r2SCAN predicts that the copper manganese indium sulfide CuMn₂InS₄ (#121) has a largest single-site spin moment (m_max) of 4.248 μ_B.
HSE06 predicts that the cesium manganese vanadium fluoride CsMnVF₆ (#149) has a largest single-site spin moment (m_max) of 4.644 μ_B.